With BEEF-vdW, we obtain for Ti2CrIr2CuGa2 in P-4m2 (P-4m2 configuration, 33% heteroatomic pairs) (remark: doubtful: it includes the strain energy of another functional's geometry) a relative energy vs. the P-4m2 ordering with 100% heteroatomic pairs of 115.1 meV/atom.

Calculations on Hf2Ir2Co2InGa in I-4 with r2SCAN (remark: doubtful: it includes the strain energy of another functional's geometry) yield a relative energy vs. the P-4m2 ordering with 100% heteroatomic pairs of 96.03 meV/atom.